Computed values

formula, symmetry, case, functional, remark, result
oxygen vacancy in 1:1:4 amorphous In-Ga-Zn oxide (In:Ga:Zn cation ratio), -, "156-atom cell, configuration 4, Fermi energy at the conduction band edge, ½O₂ reference", DD-PBE0, a learned potential made the glass; not checked against measurements; corrected for the glass's own relaxation, "defect formation energy at the lowest-energy site, q = +2 3.12 eV; defect formation energy at the lowest-energy site, q = 0 2.42 eV"
gas-phase reaction SnCl2(SMe2) → SnCl2 + Me2S, -, -, a collision-limit estimate on ωB97M(2)//PBE0-D3(BJ), not checked against measurements, upper limit of log10 k∞ (k∞ in s⁻¹) at 200 °C 8.9; upper limit of log10 k∞ (k∞ in s⁻¹) at 300 °C 10.5; upper limit of log10 k∞ (k∞ in s⁻¹) at 400 °C 11.6
wurtzite GaN, P63mc, "O on N's site next to a vacancy of Ga, charge 0, spin 1, about Cs symmetry, nucleus: N with 3 Ga at 1.87 to 1.88 Å, 3.44 Å from the atom with the most spin", r²SCAN on HSE06 geometries, the ground state is unsure, CQ(¹⁴N) -0.66 MHz; Voronoi spin population of the atom 0.199 electrons
Nb(110) at a terrace loading of 0.8 Cl/nm², -, "etch step *NbCl2 + *Cl → NbCl3(g) (the Nb is an adatom, and takes Cl from the terrace), A = 1.23 nm² per surface cell", RPBE//r²SCAN+rVV10, not checked against measurements, reaction energy with the adsorbed products as the final state 0.46 eV; reaction energy to the most stable adsorbed product state found 0.47 eV
gas-phase dissociative ionization e⁻ + MoO(acac)2 → Mo(acac)2⁺ + O + 2 e⁻, -, acac: acetylacetonato, ωB97M-V//ωB97X-D3(BJ), not checked against measurements, 0 K thermochemical threshold energy 12.02 eV
"wurtzite AlN alloyed with Zn and Zr at 8.33% and 8.33% of the cation sites, respectively", -, "film orientation (0001), +3% biaxial strain, single quasi-random Al₄₀Zn₄Zr₄N₄₈ supercell, mono-domain", r²SCAN, not checked against measurements, C11 313 GPa; C12 104 GPa; C13 109 GPa; C33 242 GPa; C44 117 GPa
gaseous Rh(C5Me5)(CO), -, name: carbonyl(pentamethylcyclopentadienyl)rhodium, ωB97M-V//ωB97X-D3(BJ), a ground state's spin is unsure, ΔE(singlet → triplet) excluding zero-point energy 0.11 eV
4H-SiC, P63mc, "interstitial C, 4H polytype, charge 0, spin 1, about Cs symmetry, nucleus: C with 4 Si at 1.86 to 1.89 Å, 2.77 Å from the atom with the most spin, mean of 2 alike", DD-PBE0 on HSE06 geometries, -, isotropic HFCC for ¹³C 11.7 MHz; b(¹³C) (where A∥ = a + 2b) 1.73 MHz; Voronoi spin population of the atom 0.032 electrons
a-In–Ga–Zn–O with cation ratio In:Ga:Zn = 2:1:1, -, "O atom (of a hydroxyl; neighbours In at 2.20 Å (which has 5 O), Zn at 2.27 Å (4 O), In at 2.49 Å (6 O); H at 0.977 Å; 0.98 Å from the defect) at interstitial H (charge +1; as a hydroxyl; nearest metals Zn at 2.6 Å, In at 2.6 Å, In at 2.6 Å, Zn at 3.0 Å and Ga at 3.0 Å)", r²SCAN, "not checked against measurements; a learned potential made the glass; without the cell's charged background, about 0.2 eV higher per unit of positive charge; with the core hole its sign may differ", "O 1s binding energy shift in the initial-state approximation, relative to the O mean in the pristine film 1.00 eV; initial-state ΔBE(O 1s) vs. the same atom without the defect 1.11 eV"
Rb + Bi system (two neutral atoms in free space), -, "lowest-energy state found, separate α and β spatial orbitals", scalar-relativistic r²SCAN, -, number of unpaired electrons (nα − nβ) at r = 1.5 Å 0.00; number of unpaired electrons (nα − nβ) at r = 1.6 Å 0.00; number of unpaired electrons (nα − nβ) at r = 1.8 Å 0.00; number of unpaired electrons (nα − nβ) at r = 2 Å 0.00; number of unpaired electrons (nα − nβ) at r = 2.2 Å 0.00; number of unpaired electrons (nα − nβ) at r = 2.4 Å 2
"SiH₂Br₂(a) → SiHBr₂(a) + H(a) on the Si-terminated (111) face of TiSi₂, Strukturbericht C54", -, -, r²SCAN+rVV10//rev-vdW-DF2, not checked against measurements, "surface reaction energy ΔE, each adsorbate in its own cell -0.52 eV"
trigonal Pt₂Al₃, "P-3m1, no. 164", V(Pt), GGA-PBEsol, the same calculation in r2SCAN missed its lab check on diffusion in compounds; a lower path may exist, "migration energy Em (∥ c) 3.01 eV; activation enthalpy for diffusion parallel to c, ΔHf + ΔHm, at stoichiometry and 300 °C 4.52 eV"
amorphous Al₂O₃ capacitor with TiN(001) electrodes, -, model's 25 Ti atoms bonded to five N and one O in the electrode in a stack, PBEsol on r²SCAN geometries, "atoms' shifts narrowly missed their lab check; one small model of the interface; the stack has a lower, rebuilt form", "mean ΔEB(Ti 2p) (initial state, relative to the electrode-interior mean) 0.06 eV; lowest Ti 2p binding energy shift in the initial-state approximation, relative to the average binding energy in the electrode interior -0.07 eV; highest Ti 2p binding energy shift in the initial-state approximation, relative to the average binding energy in the electrode interior 0.25 eV"
elementary step NH₃* + * → NH₂* + H* on Mo(321), -, -, r²SCAN+rVV10//rev-vdW-DF2, not checked against measurements, "surface reaction energy ΔE, each adsorbate in its own cell -1.47 eV"
"1,2,4-triazole adsorbed on hydroxylated α-Al2O3(0001), with 15.3 bridging OH per nm²", -, "coverage 0.73 × 10¹⁴ cm⁻², molecular state", HSE06-D3//r²SCAN+rVV10, not checked against measurements, adsorption energy (negative if bound) -0.90 eV
Lu-doped wurtzite AlN with Lu on 8.33% of cation sites, -, "(0001) film, biaxial strain ε = +1%, one quasi-random cation arrangement in an Al₄₄Lu₄N₄₈ cell", r²SCAN, the same calculation in r2SCAN+rVV10 missed its lab check, "ε∞,⊥ 4.42; ε∞ (E ∥ c) 4.60"
gaseous AlF(OH)2, -, name: fluorodihydroxoaluminium, ωB97M-V//ωB97X-D3(BJ), -, Al 3s weight in the excess-electron MO of the relaxed anion 35 %; Al 3p weight in the excess-electron MO of the relaxed anion 27 %; O 2p weight in the excess-electron MO of the relaxed anion 11 %; excess-electron orbital weight outside the occupied free-atom shells (relaxed anion) 19 %; root-mean-square (RMS) radius of the orbital occupied by the extra electron in the geometry-optimized anion 2.3 angstrom
"SiMe3(OEt) adsorbed on Si(100)-(2×1), with one H on each dimer atom", -, "coverage 0.85 × 10¹⁴ cm⁻², molecular state", rev-vdW-DF2//r²SCAN+rVV10, not checked against measurements, adsorption energy (negative if bound) -0.40 eV
rock salt MgO, -, "N(O), defect density 1e20 cm-3, +1 charge state, 2 unpaired spins, electron-phonon scattering not included", HSE06 (partly with r²SCAN force constants) + T-matrix and Boltzmann transport, the same calculation in r2SCAN missed its lab check on dopants that give free carriers; leaves out scattering by the defect's spin or reorientation, mean phonon-defect scattering rate τ⁻¹ at 2 THz from the mass perturbation VM alone 0.00056 ns⁻¹; mean phonon-defect scattering rate τ⁻¹ at 3 THz from the mass perturbation VM alone 0.0027 ns⁻¹; mean phonon-defect scattering rate τ⁻¹ at 4 THz from the mass perturbation VM alone 0.0079 ns⁻¹; mean phonon-defect scattering rate τ⁻¹ at 6 THz from the mass perturbation VM alone 0.033 ns⁻¹; mean phonon-defect scattering rate τ⁻¹ at 8 THz from the mass perturbation VM alone 0.050 ns⁻¹; mean phonon-defect scattering rate τ⁻¹ at 12 THz from the mass perturbation VM alone 3.4 ns⁻¹
"SiO₂(101) (α-cristobalite, 4.9 Si–CH₃ nm⁻²)", -, "C atom (in C4F6; bonded to 2 C and F) of reacted hexafluorobutadiene (turned into C5H3F6 (with CH3 from the slab, on Si)), adsorbed at a surface density of 0.61 × 10¹⁴ per cm²", PBEsol ΔSCF on r²SCAN+rVV10 geometries, "its lab check passed, but had no case like this; other products may be lower", C 1s XPS binding energy referred to the vacuum level of the surface before adsorption and calibrated to a single measured peak 292.51 eV
homogeneous gas-phase silylation step MoCl₅ + SiHCl₃ → Mo(SiCl₃)Cl₄ + HCl, -, -, PW6B95-D3(BJ)//ωB97X-D3(BJ), not checked against measurements, enthalpy of reaction at 298 K 38.8 kJ mol⁻¹
gaseous RhCl, -, name: rhodium monochloride, ωB97X-D3(BJ), -, zero point energy (ZPE) 0.022 eV; harmonic wave number ν̃_harm 355 cm-1
wurtzite Zn0.67Mg0.33O with S on 2.08% of the anion sites, -, "stress-free, one quasi-random Zn32Mg16O47S cell, single domain", HSE, not checked against measurements, piezoelectric stress coefficient e33 1.32 C/m²; piezoelectric stress coefficient e31 -0.57 C/m²; piezoelectric stress coefficient e15 -0.42 C/m²; effective e31 of a clamped film -1.24 C/m²
HF-induced splitting of Si(NH₂)₃-N(CH₃)SiH₃ (SiCN model cluster) at its Si–N bond with H₃O⁺ as co-reactant under aqueous conditions, -, "associative mechanism, 3 additional explicit waters, preformed etchant complex at 1 mol/L", ωB97M-V/SMD//B3LYP-D4, this method missed its lab check, Eel(reactant complex) − Eel(separated reactants) -109.0 kJ mol⁻¹; electronic energy ΔE of the first TS (formation of the silicon-fluorine bond) with the isolated reactants as zero -107.7 kJ mol⁻¹; electronic energy of the first intermediate (adduct) relative to the separated reactants -196.9 kJ mol⁻¹; TS2 electronic energy referenced to the free reactants (Si-O bond-forming step) -167.1 kJ mol⁻¹; electronic energy of the addition intermediate Int2 relative to the separated-reactant asymptote -179.6 kJ mol⁻¹; electronic energy change from the separate reactants to transition state 3 (2 hydrogen transfers) -165.4 kJ mol⁻¹